antimonselite (antimony selenide), (010)-plane biaxial strain: -1% | HSE06+D3 (remark: doubtful) | strain-induced change in total energy: 0.759 meV per atom
Zr3S3SeTe2 in Cm, (001)-plane biaxial strain: +1.5% | rVV10 | strain-induced change in total energy: 4.799 meV per atom | direction-averaged in-plane stress σ_ip (positive for tension): 1.830 GPa
bronze-phase titanium dioxide, [001], [010] shear strain component = +2.25% | PBEsol | strain-induced change in total energy: 1.098 meV per atom | shear stress σ_s: 1.326 GPa
Mo3S3Se2Te in Cm, (001)-plane biaxial strain: -1.5% | GFN1-xTB (tight binding) (remark: doubtful: it relaxed to a cell whose proportions differ from the given one's by over 8%) | strain-induced change in total energy: 4.153 meV per atom | direction-averaged in-plane stress σ_ip (positive for tension): -2.417 GPa
KTlI2 in R3m, ε_[11-20] = +4.5%, uniaxial | PBEsol | strain-induced change in total energy: 2.446 meV per atom | uniaxial stress (tension positive): 0.414 GPa
In2GaAsSb2 in P3m1, (0001)-plane biaxial strain: -1.5% | PBEsol | strain-induced change in total energy: 4.405 meV per atom | direction-averaged in-plane stress σ_ip (positive for tension): -1.597 GPa
ZrAuAl in F-43m, +1% biaxial strain in the (001) plane | PBEsol | strain-induced change in total energy: 2.367 meV per atom | direction-averaged in-plane stress σ_ip (positive for tension): 1.871 GPa
white tin (tin), ε_[110] = -3%, uniaxial | PET-OMat-S (machine-learned potential) | strain-induced change in total energy: 3.861 meV per atom | uniaxial stress (tension positive): -1.491 GPa
In4GaP5 in I-4, ε_[100] = -4.5%, uniaxial | LDA | strain-induced change in total energy: 11.10 meV per atom | uniaxial stress (tension positive): -3.158 GPa
In2Al2NP3 in Pmm2, ε_[010] = +3%, uniaxial | r2SCAN+SOC | strain-induced change in total energy: 7.269 meV per atom | uniaxial stress (tension positive): 3.825 GPa
Na2Bi2O2SSe in P4mm, ε_[001] = +1.5%, uniaxial | BLYP | strain-induced change in total energy: 0.887 meV per atom | uniaxial stress (tension positive): 1.038 GPa
Ag2Sc2S3Se in C2, (001)-plane biaxial strain: +2% | r2SCAN | strain-induced change in total energy: 2.731 meV per atom | direction-averaged in-plane stress σ_ip (positive for tension): 0.896 GPa
α-germanium telluride, ε_[1-100] = +0.5%, uniaxial | LDA | strain-induced change in total energy: 0.161 meV per atom | uniaxial stress (tension positive): 0.396 GPa
GeSi5 in I-4m2, -3% uniaxial strain along [110], other dimensions held | PBEsol | strain-induced change in total energy: 8.909 meV per atom | uniaxial stress (tension positive): -4.643 GPa
In3Ga2As4Sb in R3m, (0001)-plane biaxial strain: +1% | HSE06 | strain-induced change in total energy: 2.026 meV per atom | direction-averaged in-plane stress σ_ip (positive for tension): 1.155 GPa
pyrochlore Lu2Ti2O7 in Fd-3m, -0.5% uniaxial strain along [001] | r2SCAN | strain-induced change in total energy: 0.282 meV per atom | uniaxial stress (tension positive): -1.589 GPa
Be2ZnHgS4 in P-42m, (001)-plane biaxial strain: -1% | r2SCAN | strain-induced change in total energy: 1.234 meV per atom | direction-averaged in-plane stress σ_ip (positive for tension): -1.099 GPa
Pb3SnS4 in C2/m, (001) in-plane biaxial strain of +1.5%, no out-of-plane cell relaxation | r2SCAN+SOC | strain-induced change in total energy: 4.594 meV per atom | direction-averaged in-plane stress σ_ip (positive for tension): 1.851 GPa
rock-salt magnesium selenide, ε_[001] = +1.2%, uniaxial | r2SCAN | strain-induced change in total energy: 0.929 meV per atom | uniaxial stress (tension positive): 1.218 GPa
WSe3 in Pm-3m, +2.4% biaxial strain in the (001) plane | r2SCAN+SOC (remark: doubtful) | strain-induced change in total energy: 16.75 meV per atom
MgCN2 in P63/mmc, -2.4% uniaxial strain along [1-100] | r2SCAN | strain-induced change in total energy: 3.107 meV per atom | uniaxial stress (tension positive): -3.525 GPa
spinel zinc gallate, ε_[111] = -0.5%, uniaxial | GFN1-xTB (tight binding) | strain-induced change in total energy: 0.117 meV per atom | uniaxial stress (tension positive): -0.646 GPa
Hf2TiS5Se in Cm, +3% uniaxial strain along [100] | PET-OMAD-S+D3(BJ) (machine-learned potential) | strain-induced change in total energy: 2.662 meV per atom | uniaxial stress (tension positive): 1.353 GPa
Pb2Ge2STe3 in R3m, +1.2% biaxial strain in the (0001) plane | LDA | strain-induced change in total energy: 2.011 meV per atom | direction-averaged in-plane stress σ_ip (positive for tension): 0.975 GPa